* gas-phase oxidative addition Rh(EtCp)(CO) + H2 → RhH2(EtCp)(CO): ωB97X-D3(BJ) hydrogen–hydrogen distance for the ruptured bond in the reaction product 1.88 Å, residual Mayer bond order of the cleaved H-H bond in the product 0.03, r_Rh–H (new bond, product geometry) 1.55 Å, Hirshfeld charge on Rh in the product 0.25 e
* methylated a-SiO2 slab modeling SiOCH, bearing 2.8 Si-CH3 groups and 1.4 OH groups per nm², bis(ethylcyclopentadienyl)ruthenium adsorbed on a full inhibitor layer of (dimethylamino)trimethylsilane (bound by SiMe3(NMe2) + H* → SiC3H9* + C2H7N; 0.7 per nm²), slab cell with a surface area of 1.45 nm²: transition-state theory on ωB97M-V//r2SCAN+rVV10 (remark: not checked against measurements; one patch of a glass that a learned potential made; the slab may have a lower form; with estimated vibrations) Arrhenius parameter Ea of molecular desorption at 250 °C 0.71 eV, log10[k_des,mol (s⁻¹)] at 150 °C 9.7, log10[k_des,mol (s⁻¹)] at 250 °C 11.4, log10[k_des,mol (s⁻¹)] at 350 °C 12.5
* gaseous SnCl3(OPh)⁺, doublet, cation of: trichloro(phenoxo)tin: ωB97X-D3(BJ) stockholder (Hirshfeld) charge on Sn 0.68 e, least positive Hirshfeld charge at a single Cl center -0.08 e, maximum Cl partial atomic charge (Hirshfeld) -0.05 e, Hirshfeld charge on the phenoxo ligand 0.53 e, Hirshfeld spin population on the Sn atom 0.01, Hirshfeld spin population on each Cl atom 0.00
* interstitial O in amorphous Ga-Zn oxide (Ga:Zn = 1:2), at a site where it rests at charge 0 as a peroxide ion, with O bonded to Ga at 1.89 Å, Zn at 1.98 Å, and O bonded to Zn at 1.96 Å, Zn at 1.98 Å: r2SCAN (remark: a learned potential made the glass; not checked against measurements, and a related check on crystals missed; a single hole may be bound too weakly; one site in one model) (−/0) charge transition level below the CBM 1.20 eV, (2−/−) charge transition level below the CBM 1.09 eV, (−/0) charge transition level above the VBM 0.49 eV, (2−/−) charge transition level above the VBM 0.60 eV
* TaNI* + HI* formation from Ta(HI)NI* on the (10-11) plane of ε-TaN with a terminating N layer: harmonic transition-state theory on optB88-vdW//rev-vdW-DF2 (remark: the same calculation in rev-vdW-DF2 missed its lab check on barriers) log10 k_fwd (s⁻¹) at 200 °C 7.9, log10 k_fwd (s⁻¹) at 300 °C 8.6, log10 k_fwd (s⁻¹) at 400 °C 9.1, log10 of the reverse rate constant in s⁻¹ at 300 °C, per site at unit coverages 7.2
* AlSb in F-43m, interstitial As: DD-RSH-CAM r_min(As–Al), charge state q = +1 2.64 Å, r_min(As–Al), charge state q = 0 2.40 Å, r_min(As–Al), charge state q = -1 2.34 Å
* amorphous Si3N4 with 4.3 NH2 and 4.3 NH per nm², (1,3-cyclohexadiene)(p-cymene)ruthenium adsorbed on a full inhibitor layer of acetic acid (bound by AcOH + NH2* → C2H3O2* + NH3; 4.3 per nm²), 1.16 nm² cell: HSE06-D3(BJ)//r2SCAN+rVV10 (remark: not checked against measurements; one patch of a glass that a learned potential made; the slab has a lower form) E_ads of the molecule (negative = bound) -0.98 eV
* alpha-alumina in R-3c, vacancy–H defect pair (v_O–H_i), charge 0, spin 1/2, about C1 symmetry, nucleus: Al with 5 O at 1.87 to 2.02 Å, with the most spin: DD-PBE0 on HSE06 geometries (remark: this charge is never the stable one) ²⁷Al quadrupolar coupling constant -5.62 MHz, Voronoi spin population of the atom 0.274 electrons
* Ru(cyclo-C(CH2)CHCHCHCH)* → Ru* + cyclo-C(CH2)CHCHCHCH* on Ru(0001): harmonic transition-state theory on optB88-vdW//rev-vdW-DF2 (remark: the same calculation in rev-vdW-DF2 missed its lab check on barriers; DFT didn't follow the whole path) log10 k_fwd (s⁻¹) at 200 °C 8.4, log10 k_fwd (s⁻¹) at 300 °C 9.2, log10 k_fwd (s⁻¹) at 400 °C 9.7, log10 of the reverse rate constant in s⁻¹ at 300 °C, per site at unit coverages 4.9
* bare β-Ga2O3 (010) surface, C atom (in C5H7O2; bonded to H and 2 C) of reacted acetylacetone (enol) (split into C5H7O2 (on Ga) and H (on O)), θ = 0.73 nm⁻²: HSE06 ΔSCF on r2SCAN+rVV10 geometries (remark: not checked against measurements; the surface is metastable, as it has a lower form; other products may be lower) BE(C 1s) − BE(C 1s of C bonded to H and 2 C in Hacac gas) 0.51 eV
* C-type dysprosium oxide, Mg-on-Dy substitution (Mg_Dy), lattice site of multiplicity 8 and Wyckoff letter a, bonded to 6 O, bond lengths averaging 2.28 Å: r2SCAN Q_Bader(Mg), q = +1 1.76 e, Q_Bader(Mg), q = -1 1.77 e
* a-In-Zn-O (cation ratio In:Zn = 1:2), In atom (neighbours O at 2.00, 2.03, 2.08 and 2.19 Å; nearest metal Zn at 2.82 Å; 2.39 Å from the defect) at an O vacancy (charge +2; the missing O was bonded to 4 In; nearest metals In at 2.4 Å, In at 2.4 Å, In at 2.5 Å, In at 2.7 Å and Zn at 3.0 Å): LAK on r2SCAN geometries (remark: such values missed their lab check, which had only other elements; a learned potential made the glass; the structure isn't a minimum in HSE06) QCC C_Q for In-115 346 MHz, quadrupolar asymmetry 0.46
* gas-phase dissociative ionization e⁻ + Ga(C5Me5)Me2 → Ga(C5Me5)Me⁺ + CH3 + 2 e⁻: PBE0-D3(BJ)//ωB97X-D3(BJ) (remark: not checked against measurements) 0 K thermochemical threshold energy 7.76 eV
* gaseous MnBr(CO), name: bromo(carbonyl)manganese: ωB97M-V//ωB97X-D3(BJ) (remark: not checked against measurements) IP_vert 7.64 eV, adiabatic ionization energy 7.10 eV
* wurtzite AlN co-doped with Be (12.5% of cation sites) and Zr (12.5% of cation sites), fully relaxed Al36Be6Zr6N48 supercell, one special quasi-random structure: PBEsol (remark: the same calculation in r2SCAN+rVV10 missed its lab check) optical dielectric constant normal to the c-axis 5.28, εzz^∞ (z ∥ c) 5.56
* dissociative electron capture by gaseous ZnCl2(PH3) to form atomic chlorine and ZnCl(PH3)⁻ (a loose cluster of fragments): PBE0-D3(BJ)//ωB97X-D3(BJ) (remark: not checked against measurements) 0 K thermochemical threshold energy 2.54 eV
* free-standing (110) slab of tetragonal (P42/nmc) Hf0.5Zr0.5O2 with 6 cation layers, indices based on a 3.6 × 3.6 × 5.2 Å unit cell, alternating Hf/Zr layers, 2 extra O (peroxo) per 26 Å² on each side: r2SCAN+rVV10 (remark: not checked against measurements; it may have no barrier to the lower form; only metastable) effective coordination number (ECoN) of cation layer 1, counted from the surface (average of the two surfaces) 6.4, effective coordination number (ECoN) of cation layer 2, counted from the surface (average of the two surfaces) 6.8, effective coordination number (ECoN) of cation layer 3, counted from the surface (average of the two surfaces) 6.6
* CoCp2 adsorbed on bare Si0.5Ge0.5(100), with buckled dimers (p(2×2)), molecular adsorption, coverage 0.82 nm⁻²: r2SCAN+rVV10 (remark: this method missed its lab check; partly dissociated, with a bond stretched by over 18%; one random arrangement of the alloy) adsorbate binding energy Eb (more negative = stronger binding) -1.89 eV
* the first transition state in the aqueous cleavage of the Ti-O bond of Ti(OH)2F-OTi(OH)3 (a cluster model of TiO2) by HF2⁻, 3 further explicit waters, etchant at 1 mol/L, a path on which the metal first binds the new group; at this point: Ti-F forms and H transfer: B3LYP-D4/C-PCM Ti–O distance to the leaving group 1.802 Å, magnitude of the unstable-mode frequency 89 cm^-1, internuclear distance of the nascent Ti–F bond 2.907 Å, forming bond–leaving group bond angle 79 degrees
* Cl-terminated Si(100)-(2×1), one Cl per dimer atom, etch step Cl2(g) → Cl (held as an anion, near the surface but with no covalent bond to it) + Cl (on the site's own Si and its neighbour Si), with the surface's Si-Si parted (the first reaction of Cl2 near the Si-Si back bond of (*Si)2(*SiCl)SiCl), A = 1.18 nm² per surface cell: HSE06-D3(BJ)//r2SCAN+rVV10 (remark: not checked against measurements) E_ads of the reactant prior to reaction (more negative = stronger binding) -0.19 eV, reaction energy from the separated reactants to the product -0.04 eV
* bare TiN(100), pinacolborane adsorbed, 1.16 nm² cell: RPBE//r2SCAN+rVV10 (remark: not checked against measurements) E_ads of the molecule (negative = bound) 0.18 eV
* the gas-phase abstraction Cu(iPr-amd) + OH → Cu(CH3CH(CH3)NC(CH2)NCH(CH3)CH3) + H2O, iPr-amd: N,N'-diisopropylacetamidinate: transition-state theory with Eckart tunneling on r2SCAN-D4//ωB97X-D3(BJ) (remark: not checked against measurements; overstated, as the saddle lies below the reactants; the pair may be trapped as a complex) log₁₀ of the second-order rate constant (cm³ molecule⁻¹ s⁻¹) in the infinite-pressure limit at 100 °C -9.3, log₁₀ of the second-order rate constant (cm³ molecule⁻¹ s⁻¹) in the infinite-pressure limit at 200 °C -9.2, log₁₀ of the second-order rate constant (cm³ molecule⁻¹ s⁻¹) in the infinite-pressure limit at 300 °C -9.2, log₁₀ of the second-order rate constant (cm³ molecule⁻¹ s⁻¹) in the infinite-pressure limit at 400 °C -9.1
* the aqueous cleavage of the Si-Si bond of SiH2(OH)-Si(OH)3 (a cluster model of silicon) by F⁻, 3 further explicit waters, etchant at 1 mol/L, associative path: r2SCAN-D4/SMD//B3LYP-D4 (remark: this method missed its lab check) free energy of activation ΔG_act (25 °C, max. rise from reactants or any prior minimum) 81.7 kJ mol⁻¹, log10 of the reaction rate per bond in 1/s from the Eyring equation at 25 °C with 1 M etchant -1.5
* layered hexagonal (held flat) AlN with Sc on 25% of the cation sites, clamped to the wurtzite phase's (0001) plane at +3% biaxial strain, one quasi-random Al36Sc12N48 cell: r2SCAN+rVV10 (remark: not checked against measurements) energy relative to the wurtzite film 101.2 meV per formula unit
* electron-induced heterolytic cleavage SO2F → SO2⁺ + F⁻ in the gas phase: B2GP-PLYP-D3(BJ)//ωB97X-D3(BJ) (remark: not checked against measurements) 0 K thermochemical threshold energy 10.60 eV
* RuAl in Pm-3m, Mo on Al's site: PBEsol on r2SCAN geometries (remark: not checked against measurements) defect formation energy of dissolved Mo, chemical potentials fixed by bulk Mo and bulk Al 0.64 eV
* aqueous cleavage of the Si-O bond of SiF-O at a corner of the cage Si4O6, whose other corners bear H (a cluster model of SiO2) by HF2⁻, extra explicit waters: 3, etchant: 1 M, mechanism: associative: ωB97M-V/C-PCM//B3LYP-D4 (remark: this method missed its lab check) free energy of activation ΔG_act (25 °C, max. rise from reactants or any prior minimum) 38.6 kJ mol⁻¹, log10 of the reaction rate per bond in 1/s from the Eyring equation at 25 °C with 1 M etchant 6.0
* amorphous phase of In-Ga-Zn-O with 1:1:2 cation stoichiometry, O atom (bonded to 1 In, 1 Ga and 2 Zn at 1.93 to 2.19 Å), non-defective cell, melt-quench realization 3: LAK on r2SCAN geometries (remark: such values missed their lab check; a learned potential made the glass) electric quadrupole coupling constant C_Q of the O-17 nucleus 2.33 MHz
* gas-phase electron-impact dissociative ionization MgCl(OH) + e⁻ → OH⁺ + MgCl + 2e⁻: CCSD(T)//ωB97X-D3(BJ) (remark: not checked against measurements) 0 K thermochemical threshold energy 17.64 eV
* aqueous cleavage of the Sn-O bond of Sn(OH)3-OIn(OH)2(H2O) (a cluster model of an oxide of In, Ga, Zn or Sn, such as IGZO or ITO) by HF with H3O⁺, via initial addition of the incoming ligand to the metal, 1 M etchant as a preformed complex, 3 added explicit waters: ωB97M-V/SMD//B3LYP-D4 (remark: this method missed its lab check; includes the metal's uptake of water; the metal may hold too few waters; forms with a further bridge, which can be much lower, were left out) Gibbs free energy of the reactant complex relative to the separated reactants at 25 °C -148.1 kJ mol⁻¹, G(TS1) − G(separated reactants) for Sn–F formation at 25 °C -127.9 kJ mol⁻¹, intermediate free energy referenced to the free reactants (bond not yet broken, entering group other than water bonded to the metal, 25 °C) -186.0 kJ mol⁻¹, relative free energy of TS2 at 25 °C (Sn-O cleavage, separated reactants taken as zero) -131.9 kJ mol⁻¹, Gibbs free energy of the product complex relative to the separated reactants at 25 °C -141.0 kJ mol⁻¹
* the gas-phase dissociative electron attachment e⁻ + Cu(OMe)2 → Cu(OMe) + OCH3⁻: PBE0-D3(BJ)//ωB97X-D3(BJ) (remark: not checked against measurements; the double hybrid and the other functionals disagree) 0 K thermochemical threshold energy 1.23 eV
* slab model of the orthorhombic Pca21 HfO2 (001) surface (free-standing, 6 cation layers), polar axis [001], 1×2 slab with 2 OH⁻ added to the positively poled face and 2 H⁺ to the negatively poled face, 2 Hf replaced by In and 1 O removed per 52 Å² cell, In in the outermost cation layer of the positively poled face: one-shot HSE06 on r2SCAN+rVV10 orbitals and geometries (remark: not checked against measurements; includes a lasting rearrangement of the host) solution energy (taking up bixbyite In2O3 and giving off monoclinic HfO2) -0.040 eV per In